Sn3Ge7C2 (space group Cm), Si substituting for Sn (site 1 of 3), 1 in 9 by SCAN+rVV10 → D(E) averaged from about 0.4 eV below to about 0.4 eV above EF 0.144 states/eV per atom
CsHg (space group P-1), Cd substituting for Hg (9-fold site), 1 in 16 by HSE06 → D(E) averaged from about 0.4 eV below to about 0.4 eV above EF 0.610 states/eV per atom
Ag1 S3 Ta1 (space group Cmcm, No. 63), substitutional Au impurity at the Ag site, substituted fraction x = 1/6 by HSE06 (remark: doubtful: the average over energy may be far from the value at the Fermi level itself, and can even change the other way) → D(E) averaged from about 0.4 eV below to about 0.4 eV above EF 0.011 states/eV per atom
Ca1 Cu2 Si1 (space group P63/mmc, No. 194), substitutional Zn impurity at the Cu site, substituted fraction x = 1/16 by HSE06 (remark: doubtful) → D(E) averaged from about 0.4 eV below to about 0.4 eV above EF 0.241 states/eV per atom
Si1 Ti1 W1 (space group Pnma, No. 62), neutral Si vacancy defect, 24-atom host supercell by GGA-PBEsol → D(E) averaged from about 0.4 eV below to about 0.4 eV above EF 0.541 states/eV per atom
Al1 N1 Ti1 (space group I-4m2, No. 119), neutral Al vacancy defect, 30-atom host supercell by HSEsol (remark: doubtful: the average over energy may be far from the value at the Fermi level itself, and can even change the other way) → D(E) averaged from about 0.4 eV below to about 0.4 eV above EF 0.390 states/eV per atom
Si3 Ti2 (space group Fmmm, No. 69), neutral H at an interstitial site, 30-atom host supercell by HSE06 → D(E) averaged from about 0.4 eV below to about 0.4 eV above EF 0.259 states/eV per atom
Cu1 Ge1 Rh2 (space group Fm-3m, No. 225), substitutional Fe impurity at the Rh site, substituted fraction x = 1/16 by GGA-PBEsol (remark: doubtful) → D(E) averaged from about 0.4 eV below to about 0.4 eV above EF 0.491 states/eV per atom
Ag5 La1 (space group F-43m, No. 216), neutral N at an interstitial site, 24-atom host supercell by BEEF-vdW → D(E) averaged from about 0.4 eV below to about 0.4 eV above EF 0.464 states/eV per atom
AgGa6Sn (space group P4/mmm) by r²SCAN+rVV10 → D(E) averaged from about 0.4 eV below to about 0.4 eV above EF 0.373 states/eV per atom
Bi1 C1 La2 Mg1 (space group P4/mmm, No. 123), substitutional Sn impurity at the Mg site, substituted fraction x = 1/6 by OFR2 → D(E) averaged from about 0.4 eV below to about 0.4 eV above EF 0.438 states/eV per atom
Al1 Co2 W1 (space group P4/mmm, No. 123), substitutional Cr impurity at the W site, substituted fraction x = 1/8 by HSE06 → D(E) averaged from about 0.4 eV below to about 0.4 eV above EF 0.243 states/eV per atom
Ag1 Al1 Cu2 (space group P4mm, No. 99), neutral Cu vacancy defect (8-fold site), 32-atom host supercell by HSE06 → D(E) averaged from about 0.4 eV below to about 0.4 eV above EF 0.230 states/eV per atom
Ni3Al2 (space group Fdd2), Pt substituting for Ni (site 1 of 2), 1 in 18 by GGA-PBEsol → D(E) averaged from about 0.4 eV below to about 0.4 eV above EF 0.629 states/eV per atom
WPt (space group Amm2) by r²SCAN+rVV10 → D(E) averaged from about 0.4 eV below to about 0.4 eV above EF 0.544 states/eV per atom
Ba1 Pt1 Zn3 (space group I4mm, No. 107), substitutional Ag impurity at the Zn site (5-fold site), substituted fraction x = 1/15 by r²SCAN → D(E) averaged from about 0.4 eV below to about 0.4 eV above EF 0.476 states/eV per atom
Cu3 Ni1 Si4 Zr2 (space group P-4m2, No. 115), substitutional Pd impurity at the Cu site (site 1 of 3), substituted fraction x = 1/12 by SOGGA → D(E) averaged from about 0.4 eV below to about 0.4 eV above EF 0.280 states/eV per atom
Au1 Cu1 Ga1 Sc1 (space group F-43m, No. 216), substitutional Pd impurity at the Cu site, substituted fraction x = 1/8 by vdW-DF2 → D(E) averaged from about 0.4 eV below to about 0.4 eV above EF 0.460 states/eV per atom
Ir4 V3 W1 (space group Imm2, No. 44) by GGA-PBEsol → D(E) averaged from about 0.4 eV below to about 0.4 eV above EF 0.696 states/eV per atom, E_mix (ref. VIr and WIr, both Cmmm) 14.34 meV atom⁻¹
Co4 Ir1 Zr1 (space group F-43m, No. 216), substitutional Ni impurity at the Co site, substituted fraction x = 1/16 by OFR2 → D(E) averaged from about 0.4 eV below to about 0.4 eV above EF 1.187 states/eV per atom, spin polarisation of the electronic states near the Fermi level -59.04 %, total magnetic moment per cell 23.74 μ_B, largest single-site spin moment (m_max) 1.556 μ_B
B2 Ru3 Tb1 (space group P6/mmm, No. 191), substitutional O impurity at the B site, 16.7% O doping by PBEsol+SOC → D(E) averaged from about 0.4 eV below to about 0.4 eV above EF 1.275 states/eV per atom, total magnetic moment per cell 18.05 μ_B, largest single-site spin moment (m_max) 5.746 μ_B, largest absolute orbital contribution to an atom's magnetic moment 1.110 μ_B
Au2 Cu1 In2 Sn1 (space group P-4m2, No. 115), substitutional Pb impurity at the In site (4-fold site), substituted fraction x = 1/8 by r²SCAN+SOC → D(E) averaged from about 0.4 eV below to about 0.4 eV above EF 0.363 states/eV per atom
Nb13W3 (space group Amm2) by r²SCAN+D3(BJ)-ATM → D(E) averaged from about 0.4 eV below to about 0.4 eV above EF 1.135 states/eV per atom
Ni2 Pd1 S4 (space group I41/amd, No. 141), substitutional Co impurity at the Ni site, substituted fraction x = 1/8 by HSE06 → D(E) averaged from about 0.4 eV below to about 0.4 eV above EF 0.236 states/eV per atom
As1 La2 Te1 (space group R3m, No. 160), substitutional Br impurity at the Te site, substituted fraction x = 1/13 by r²SCAN → D(E) averaged from about 0.4 eV below to about 0.4 eV above EF 0.505 states/eV per atom
RuZn6 (space group Fm-3m) by GGA-PBEsol → D(E) averaged from about 0.4 eV below to about 0.4 eV above EF 0.354 states/eV per atom
LaRuIrB2 (space group I-4m2), Mn substituting for Ru, 20% Mn by MN15-L → D(E) averaged from about 0.4 eV below to about 0.4 eV above EF 0.430 states/eV per atom
α-MoB2 (space group P6/mmm), Ta substituting for Mo, 1 in 8 by r²SCAN → D(E) averaged from about 0.4 eV below to about 0.4 eV above EF 0.455 states/eV per atom
Ir1 Sc3 Te2 Y3 (space group P31m, No. 157) by r²SCAN → D(E) averaged from about 0.4 eV below to about 0.4 eV above EF 0.915 states/eV per atom
Mo1 S3 Ta1 Te1 (space group Imm2, No. 44), neutral Ta-on-Mo antisite defect, 24-atom host supercell by HISS (remark: doubtful: the cells may differ in a second way, such as a distortion that only some of them made, so their differences needn't come from the stated change) → D(E) averaged from about 0.4 eV below to about 0.4 eV above EF 0.254 states/eV per atom
Ti6VSb2 (space group P-62m), Sn substituting for Sb, 1 in 6 by optB88-vdW → D(E) averaged from about 0.4 eV below to about 0.4 eV above EF 1.083 states/eV per atom
Pt2 Si3 Ti3 (space group Cmcm, No. 63), substitutional Ta impurity at the Ti site (15-fold site), substituted fraction x = 1/18 by r²SCAN+SOC → D(E) averaged from about 0.4 eV below to about 0.4 eV above EF 0.536 states/eV per atom